Simulation summary

Calculations on rhombohedral CdMg₆Se₃Te₄ in R3m, no. 160 with PET-OMat-S (machine-learned potential) yield a heat of formation of -1.0 eV/atom. Calculations on cubic NbN in Fm-3m, no. 225 with GGA-PBE yield a heat of formation of -1.2 eV/atom. In the lab, NbN (hexagonal) shows a formation enthalpy of -56.8 kcal/mol. With PBEsol+D3(BJ), we obtain for cubic CsPbCl₃ in Pm-3m, no. 221 a heat of formation of -1.8 eV/atom. With PET-OMAD-S (machine-learned potential), we obtain for orthorhombic CsInCl₂ in Cmcm, no. 63 a heat of formation of -1.4 eV/atom. With GGA-PBE, we obtain for hexagonal GeO₂ in P6₄22, no. 181 a heat of formation of -1.5 eV/atom. Experiment gives GeO2 (phase not stated) a formation enthalpy of -128.6 kcal/mol, or -1.859 eV/atom (298 K). With GGA-PBEsol, we obtain for trigonal MgCu₃O₄ in P3m1, no. 156 a heat of formation of -1.0 eV/atom. Calculations on PtFeNi6 in Cmmm with GGA-PBE (remark: doubtful: it includes the strain energy of another functional's geometry) yield a heat of formation of -0.1 eV/atom. Calculations on WReSe4 in P-6m2 with DFT-LDA (remark: doubtful: it includes the strain energy of another functional's geometry) yield a heat of formation of -0.4 eV/atom. With PET-OMat-S (machine-learned potential), we obtain for a freestanding sheet of Cr₃S₄ a heat of formation of -0.6 eV/atom. Calculations on monoclinic HfWO₅ in C2/m, no. 12 (ordering with Cm symmetry, 71% of pairs unlike) with r²SCAN (remark: doubtful: it includes the strain energy of another functional's geometry) yield a heat of formation of -2.9 eV/atom. With rev-vdW-DF2, we obtain for orthorhombic Pd₃AlPb₂I₂ in Imm2, no. 44 a heat of formation of -0.3 eV/atom. With GGA-PBE, we obtain for monoclinic Cd₃HgS₃Se in Pm, no. 6 (remark: doubtful: it includes the strain energy of another functional's geometry) a heat of formation of -0.5 eV/atom. Calculations on tetragonal LiBe₂Ge₂ in P4/nmm, no. 129 with r2SCAN+D3(BJ) (remark: doubtful: it includes the strain energy of another functional's geometry) yield a heat of formation of 0.0 eV/atom. Calculations on orthorhombic TiSiTe₂ in Pmm2, no. 25 with r²SCAN (remark: doubtful: it includes the strain energy of another functional's geometry) yield a heat of formation of -0.2 eV/atom. With PET-MAD-S 1.6 (machine-learned potential), we obtain for tetragonal LaYPt₄Sn₄ in P4mm, no. 99 a heat of formation of -0.9 eV/atom. Calculations on tetragonal LiCuH₂ in P4/mmm, no. 123 with WC (remark: doubtful: it includes the strain energy of another functional's geometry) yield a heat of formation of -0.1 eV/atom.